Relaxed structures from a DFT study of N on P's site at the P core of the 30° Shockley partial in InP (F-43m)

They can include metastable forms and reference structures, such as a clean host or a free molecule. Learned potentials proposed many of the starting structures, and made any amorphous part.

The defect in the dipole's cell (In288NP287, charge -2), relaxed in r2SCAN:
576
Lattice="22.3452 -20.4671 0.9988 21.172 20.4671 -0.9253 0 0 16.707" pbc="T T T"
P 13.007 9.78 -0.413
In 27.55 7.235 -0.253
In 15.433 10.623 -0.278
In 29.915 10.685 -0.328
P 17.885 6.376 -0.235
P 25.144 6.379 -0.196
In 20.302 7.221 -0.195
P 20.288 9.78 -0.208
P 27.522 9.791 -0.249
In 22.703 10.635 -0.199
P 15.471 13.187 -0.25
P 22.719 13.192 -0.156
In 17.896 14.038 -0.169
In 25.131 14.057 -0.185
P 17.974 16.597 -0.073
P 25.18 16.61 -0.102
In 20.403 17.465 -0.049
P 13.343 -0.431 0.105
In 15.714 0.401 0.06
In 27.994 -2.981 0.228
In 13.469 -2.967 0.29
P 32.977 -3.742 0.365
In 32.951 -6.324 0.478
P 8.745 -7.244 0.643
In 11.151 -6.384 0.551
P 11.112 -3.863 0.607
In 6.412 -2.96 0.754
In 35.419 -2.929 0.849
P 6.614 -0.419 0.927
In 4.243 0.428 1.027
P 42.97 -0.443 1.106
In 40.579 0.422 1.171
P 35.621 -0.396 1.282
P 4.436 2.987 1.252
In 6.899 3.777 1.327
P 6.934 6.356 1.424
In 35.926 3.889 1.521
P 35.968 6.44 1.561
In 9.366 7.191 1.596
P 11.777 2.807 1.674
P 33.521 3.128 1.69
P 14.209 6.308 1.748
In 31.144 7.298 1.706
P 31.129 9.841 1.737
In 11.795 10.665 1.655
In 14.2 3.715 1.82
P 28.761 6.389 1.828
In 16.629 7.185 1.84
P 16.643 9.756 1.818
In 26.32 10.65 1.845
P 19.17 2.97 1.94
In 28.822 3.829 1.886
P 21.522 6.375 1.898
In 23.933 7.228 1.891
P 23.912 9.786 1.885
In 19.063 10.616 1.878
P 19.095 13.179 1.921
P 26.331 13.205 1.89
In 21.513 14.041 1.939
P 31.264 -0.454 1.974
In 11.653 0.196 1.994
P 26.424 2.969 1.952
In 21.58 3.817 1.96
P 21.581 16.599 2.034
In 24.002 17.469 2.006
P 24.17 -0.444 2.099
In 19.313 0.417 2.115
In 26.569 0.415 2.064
P 16.922 -0.433 2.166
P 19.536 -17.484 2.301
In 21.947 -16.626 2.253
P 22.01 -14.065 2.337
In 24.43 -13.218 2.341
In 21.99 -6.394 2.334
P 21.923 -3.84 2.253
P 29.232 -3.841 2.35
In 17.063 -2.984 2.287
In 24.335 -2.995 2.262
In 33.509 0.66 2.331
In 17.2 -13.191 2.399
P 24.447 -10.656 2.369
P 17.2 -10.639 2.427
In 19.608 -9.793 2.375
In 26.871 -9.816 2.413
P 26.857 -7.254 2.379
P 19.58 -7.239 2.353
In 14.74 -6.377 2.446
P 14.673 -3.832 2.389
In 31.652 -2.953 2.389
In 29.279 -6.399 2.453
P 31.728 -10.692 2.55
In 12.369 -9.792 2.566
P 12.349 -7.25 2.615
P 34.165 -7.222 2.594
In 7.561 -6.372 2.741
In 9.928 -2.76 2.667
In 36.6 -6.403 2.825
P 7.586 -3.829 2.82
P 36.662 -3.842 2.92
N 9.977 -0.673 2.913
In 39.112 -3.011 3.02
In 8.114 0.267 2.971
P 3.009 -0.439 3.09
P 39.373 -0.461 3.24
In 0.621 0.429 3.153
In 36.983 0.373 3.353
P 8.143 2.861 3.399
P 37.099 2.958 3.573
In 10.567 3.705 3.713
P 10.582 6.299 3.709
In 34.771 7.277 3.666
In 32.378 3.989 3.806
P 32.342 6.516 3.797
In 12.995 7.192 3.814
P 13.006 9.774 3.761
In 29.923 10.665 3.839
P 15.494 2.935 3.942
P 17.873 6.357 3.939
In 27.552 7.238 3.918
P 27.522 9.791 3.924
In 15.429 10.626 3.894
P 15.458 13.193 3.925
P 30.033 2.968 3.961
In 17.912 3.794 4.006
In 25.209 3.82 4.032
P 25.147 6.377 3.976
In 20.291 7.21 3.979
P 20.282 9.77 3.967
In 22.696 10.628 3.975
P 22.716 13.187 4.019
In 17.884 14.037 4.009
In 25.128 14.052 3.988
In 30.12 0.388 4.102
P 22.807 2.967 4.054
P 17.951 16.596 4.114
P 25.18 16.607 4.082
In 20.376 17.464 4.128
P 13.154 -0.456 4.214
P 27.73 -0.453 4.189
P 20.57 -0.441 4.187
In 15.571 0.374 4.198
In 22.961 0.414 4.177
P 23.142 -17.478 4.339
In 25.571 -16.626 4.339
In 20.704 -2.992 4.333
In 18.321 -16.631 4.398
P 25.636 -14.063 4.432
In 20.799 -13.213 4.429
P 23.207 -7.247 4.429
In 18.37 -6.393 4.445
P 18.307 -3.843 4.365
P 25.562 -3.85 4.369
In 27.98 -2.996 4.412
P 18.389 -14.068 4.474
In 28.068 -13.228 4.494
P 20.813 -10.652 4.461
P 28.094 -10.658 4.513
In 15.996 -9.794 4.525
In 23.228 -9.805 4.453
P 15.97 -7.246 4.512
In 25.626 -6.407 4.455
P 32.99 -3.731 4.539
In 13.454 -2.968 4.483
P 13.596 -10.65 4.622
In 30.521 -9.805 4.618
P 30.533 -7.227 4.561
In 11.125 -6.365 4.697
In 32.954 -6.317 4.653
P 11.066 -3.817 4.728
P 8.736 -7.259 4.811
In 6.421 -2.986 4.935
In 35.459 -2.972 5.019
P 6.679 -0.435 5.042
In 33.592 0.653 5.13
In 4.277 0.424 5.158
P 42.897 -0.443 5.285
In 40.507 0.424 5.37
P 4.443 2.982 5.421
P 35.839 -0.472 5.485
In 6.902 3.781 5.458
P 6.934 6.356 5.581
In 35.951 3.895 5.678
P 35.975 6.443 5.742
In 9.365 7.19 5.766
In 11.794 10.663 5.827
P 11.826 2.86 5.886
P 33.563 3.103 5.863
P 14.223 6.342 5.929
In 31.137 7.298 5.905
P 31.127 9.837 5.919
In 14.248 3.767 6.004
In 28.81 3.831 6.029
P 28.754 6.389 6.001
In 16.645 7.201 6.015
P 16.646 9.767 5.99
In 26.31 10.622 6.021
P 19.176 2.968 6.106
P 26.414 2.968 6.125
In 21.586 3.813 6.132
P 21.52 6.37 6.071
In 23.931 7.217 6.064
P 23.9 9.772 6.061
In 19.067 10.619 6.053
P 19.095 13.179 6.093
P 26.301 13.172 6.068
In 21.511 14.041 6.111
P 16.951 -0.443 6.243
P 31.466 -0.383 6.178
In 19.338 0.415 6.246
P 21.569 16.599 6.203
In 23.981 17.477 6.173
P 24.146 -0.448 6.288
In 26.534 0.414 6.264
In 21.929 -16.621 6.429
P 21.921 -3.842 6.436
In 17.094 -2.99 6.446
In 24.332 -2.999 6.442
In 12.087 0.33 6.418
P 19.515 -17.482 6.478
P 22.002 -14.06 6.513
In 24.42 -13.207 6.515
P 24.446 -10.646 6.545
P 19.58 -7.24 6.537
In 21.99 -6.396 6.514
P 14.714 -3.87 6.525
P 29.257 -3.817 6.523
In 17.206 -13.19 6.575
P 17.201 -10.638 6.61
In 19.609 -9.794 6.555
In 26.871 -9.805 6.59
P 26.865 -7.241 6.556
In 14.757 -6.415 6.606
In 29.289 -6.381 6.628
In 31.68 -2.908 6.565
P 31.728 -10.695 6.724
In 12.378 -9.832 6.716
P 12.367 -7.295 6.721
P 34.162 -7.225 6.77
In 7.533 -6.446 6.917
In 9.945 -3.119 6.92
In 36.596 -6.408 7.013
P 7.532 -3.908 7.014
P 36.648 -3.848 7.126
In 39.089 -2.996 7.207
P 2.988 -0.428 7.211
In 7.669 0.411 7.24
In 0.603 0.433 7.29
P 39.312 -0.442 7.459
In 36.921 0.454 7.606
P 8.09 2.941 7.587
P 9.931 -0.644 7.724
P 37.096 3.011 7.766
In 34.762 7.275 7.849
In 10.565 3.716 7.909
P 10.572 6.307 7.887
P 13.005 9.782 7.938
In 32.362 3.902 7.956
P 32.351 6.454 7.966
In 12.991 7.203 7.993
In 29.911 10.645 8.021
P 15.548 2.965 8.118
P 29.995 2.999 8.128
P 17.891 6.381 8.116
In 27.547 7.219 8.099
P 20.284 9.778 8.145
P 27.514 9.773 8.102
In 15.432 10.623 8.071
P 15.467 13.187 8.102
In 30.173 0.451 8.209
P 22.807 2.965 8.232
In 17.956 3.824 8.181
In 25.212 3.817 8.212
P 25.14 6.372 8.155
In 20.308 7.221 8.155
In 22.698 10.627 8.153
P 22.702 13.183 8.197
In 17.892 14.038 8.183
In 25.111 14.038 8.165
P 27.778 -0.436 8.339
P 17.962 16.596 8.28
P 25.134 16.59 8.252
In 20.386 17.467 8.306
P 13.505 -0.491 8.402
P 20.536 -0.436 8.368
In 15.841 0.423 8.352
In 22.935 0.41 8.363
P 23.136 -17.476 8.507
In 25.564 -16.619 8.502
P 18.299 -3.838 8.548
P 25.572 -3.839 8.546
In 20.699 -2.988 8.514
In 18.329 -16.618 8.584
P 25.631 -14.058 8.6
In 20.8 -13.206 8.61
P 20.816 -10.647 8.641
In 23.23 -9.8 8.632
P 23.212 -7.241 8.608
In 18.363 -6.392 8.625
In 25.631 -6.397 8.632
In 13.55 -3.039 8.631
In 27.992 -2.981 8.582
P 18.391 -14.058 8.657
In 28.067 -13.235 8.66
P 28.093 -10.663 8.685
In 15.986 -9.8 8.708
P 15.96 -7.248 8.699
P 30.529 -7.229 8.736
P 32.977 -3.741 8.718
P 13.578 -10.641 8.812
In 30.518 -9.805 8.791
In 32.951 -6.324 8.83
In 11.184 -6.567 8.855
P 11.231 -4.057 8.867
P 8.741 -7.286 8.987
In 6.359 -3.01 9.106
In 35.42 -2.928 9.203
P 6.393 -0.449 9.252
In 4.064 0.462 9.362
P 42.948 -0.442 9.463
In 40.561 0.423 9.527
P 35.626 -0.395 9.638
P 4.409 3.001 9.602
In 6.871 3.819 9.661
P 6.923 6.383 9.769
In 35.926 3.891 9.881
P 35.966 6.443 9.928
In 9.362 7.202 9.947
P 9.98 -0.641 9.972
P 11.893 2.924 10.042
P 33.52 3.128 10.046
In 11.796 10.669 10.007
P 14.244 6.38 10.102
In 31.144 7.29 10.062
P 31.13 9.832 10.095
In 14.303 3.817 10.176
In 28.821 3.826 10.241
P 28.759 6.385 10.184
In 16.666 7.223 10.194
In 23.936 7.224 10.245
P 16.655 9.784 10.171
P 23.907 9.78 10.238
In 19.076 10.63 10.233
In 26.316 10.632 10.198
P 26.313 13.185 10.238
P 31.265 -0.452 10.33
P 19.184 2.974 10.291
P 26.421 2.968 10.307
In 21.592 3.82 10.312
P 21.525 6.376 10.251
P 19.096 13.189 10.275
In 21.512 14.045 10.296
In 12.261 0.406 10.411
In 26.565 0.414 10.421
P 21.569 16.602 10.389
In 23.983 17.47 10.365
P 16.963 -0.432 10.498
P 24.164 -0.442 10.458
In 19.352 0.422 10.463
In 21.935 -16.62 10.606
P 21.923 -3.837 10.613
In 17.102 -2.985 10.641
In 24.335 -2.994 10.618
P 19.526 -17.483 10.655
P 22.005 -14.061 10.69
In 24.423 -13.212 10.694
P 24.444 -10.651 10.723
In 19.607 -9.793 10.733
P 19.579 -7.238 10.715
P 26.856 -7.249 10.732
In 21.99 -6.393 10.691
P 14.718 -3.858 10.744
P 29.231 -3.838 10.704
In 31.652 -2.951 10.743
In 33.512 0.661 10.687
In 17.199 -13.191 10.758
P 17.199 -10.638 10.79
In 26.868 -9.811 10.764
In 14.755 -6.408 10.798
In 29.279 -6.397 10.806
In 9.98 -3.098 10.847
P 31.727 -10.685 10.901
In 12.378 -9.821 10.931
P 34.165 -7.219 10.947
P 12.363 -7.28 10.977
In 7.546 -6.426 11.085
P 7.569 -3.881 11.145
In 36.601 -6.401 11.179
In 7.834 0.416 11.175
P 36.661 -3.84 11.274
In 39.111 -3.009 11.378
P 2.96 -0.438 11.464
In 0.581 0.434 11.521
P 39.377 -0.46 11.605
In 36.985 0.372 11.713
P 8.146 2.928 11.73
P 37.099 2.958 11.931
In 34.769 7.291 12.034
In 10.608 3.733 12.08
P 10.584 6.321 12.055
P 13.009 9.79 12.115
In 32.378 3.992 12.163
P 32.342 6.52 12.157
In 13.002 7.212 12.174
In 29.927 10.672 12.195
P 15.536 2.976 12.302
P 30.033 2.97 12.318
P 17.892 6.379 12.295
P 25.149 6.38 12.332
In 20.309 7.224 12.335
In 27.554 7.242 12.274
P 20.292 9.782 12.322
P 27.526 9.796 12.279
In 15.434 10.637 12.25
In 22.707 10.637 12.331
P 15.462 13.202 12.28
In 25.137 14.058 12.343
P 22.807 2.97 12.412
In 17.953 3.819 12.366
In 25.209 3.822 12.389
P 22.724 13.195 12.372
In 17.889 14.043 12.367
P 25.2 16.615 12.421
P 27.729 -0.451 12.545
In 22.955 0.416 12.539
In 30.12 0.39 12.457
P 17.955 16.601 12.472
In 20.381 17.466 12.492
P 13.3 -0.445 12.59
P 20.559 -0.435 12.561
In 15.7 0.426 12.552
P 23.129 -17.474 12.691
In 25.554 -16.616 12.696
P 18.306 -3.835 12.736
P 25.562 -3.849 12.726
In 20.706 -2.987 12.696
In 18.32 -16.63 12.756
P 18.39 -14.067 12.833
P 25.63 -14.055 12.785
In 20.8 -13.212 12.788
In 28.059 -13.214 12.85
P 20.814 -10.651 12.818
In 23.229 -9.804 12.811
P 23.207 -7.245 12.787
In 18.367 -6.388 12.806
In 25.627 -6.406 12.811
In 13.476 -2.995 12.808
In 27.98 -2.995 12.767
P 28.092 -10.648 12.864
In 15.994 -9.788 12.889
P 15.965 -7.239 12.885
P 30.534 -7.223 12.913
P 32.991 -3.73 12.893
P 13.589 -10.632 13.008
In 30.522 -9.799 12.972
In 11.127 -6.349 13.038
In 32.955 -6.316 13.007
P 11.071 -3.783 13.044
P 8.741 -7.25 13.165
In 6.447 -2.984 13.276
P 6.707 -0.429 13.345
In 35.459 -2.972 13.375
In 4.292 0.424 13.495
In 33.594 0.654 13.486
P 42.907 -0.442 13.671
In 40.514 0.423 13.739
P 35.839 -0.473 13.842
P 4.444 2.983 13.762
In 6.892 3.805 13.818
P 6.934 6.376 13.929
In 35.952 3.898 14.035
P 35.977 6.446 14.101
In 9.368 7.2 14.124
P 11.862 2.926 14.226
P 33.564 3.105 14.218
In 11.797 10.667 14.186
P 14.239 6.373 14.283
In 31.139 7.316 14.262
P 16.656 9.784 14.345
P 31.126 9.858 14.28
In 14.274 3.804 14.364
In 28.811 3.838 14.384
P 21.524 6.375 14.43
P 28.758 6.398 14.358
In 16.659 7.221 14.371
In 23.935 7.226 14.421
P 23.91 9.782 14.416
In 19.078 10.63 14.408
In 26.319 10.639 14.377
P 19.107 13.189 14.448
P 26.32 13.192 14.422
P 31.467 -0.382 14.532
P 19.177 2.973 14.475
P 26.415 2.972 14.481
In 21.587 3.817 14.493
In 21.525 14.05 14.468
In 24.018 17.484 14.528
P 24.143 -0.446 14.647
In 19.318 0.419 14.626
In 26.532 0.417 14.619
P 21.598 16.608 14.556
P 16.919 -0.427 14.658
In 12.061 0.384 14.668
P 19.518 -17.483 14.834
In 21.932 -16.623 14.791
P 21.92 -3.839 14.797
In 17.069 -2.978 14.808
In 24.331 -2.997 14.799
P 22.006 -14.062 14.87
In 17.207 -13.186 14.933
In 24.424 -13.209 14.878
P 24.449 -10.648 14.901
In 19.61 -9.791 14.911
In 26.874 -9.807 14.949
P 19.579 -7.237 14.895
P 26.867 -7.243 14.911
In 21.989 -6.394 14.871
P 14.679 -3.835 14.903
P 29.258 -3.817 14.877
In 31.681 -2.908 14.919
P 17.202 -10.634 14.97
In 14.738 -6.383 14.969
In 29.291 -6.382 14.983
P 31.729 -10.686 15.077
In 12.361 -9.762 15.09
P 12.329 -7.209 15.118
P 34.164 -7.221 15.125
In 9.954 -2.942 15.241
In 7.551 -6.403 15.275
In 36.599 -6.406 15.37
P 7.572 -3.867 15.355
P 36.651 -3.847 15.482
In 7.833 0.409 15.529
In 39.093 -2.997 15.565
P 3.069 -0.425 15.59
In 0.666 0.426 15.66
P 39.314 -0.444 15.821
P 10.092 -0.525 15.881
P 8.087 2.961 15.92
In 36.924 0.453 15.962
P 37.101 3.008 16.118
P 10.574 6.313 16.234
In 34.759 7.292 16.198
In 10.55 3.717 16.259
In 32.363 3.909 16.308
P 32.351 6.462 16.319
In 12.989 7.199 16.354
P 15.525 2.954 16.479
P 29.997 3.002 16.481
In 17.93 3.817 16.544
In 30.174 0.454 16.561
P 22.807 2.967 16.591
In 25.212 3.822 16.568
P 20.526 -0.434 16.736
P 27.781 -0.435 16.691
In 22.927 0.412 16.721
P 23.153 -17.479 16.861
In 18.334 -16.62 16.939
In 25.584 -16.633 16.865
P 18.282 -3.831 16.906
P 25.575 -3.841 16.899
In 20.685 -2.986 16.87
P 18.395 -14.06 17.01
P 25.642 -14.069 16.957
In 20.804 -13.208 16.966
In 28.077 -13.245 17.028
P 28.096 -10.67 17.042
P 20.82 -10.649 16.993
In 23.234 -9.802 16.987
P 23.215 -7.243 16.961
In 18.353 -6.384 16.978
In 25.633 -6.399 16.986
In 15.982 -9.783 17.061
In 30.52 -9.808 17.149
P 15.948 -7.231 17.055
P 30.53 -7.231 17.091
P 13.572 -10.621 17.161
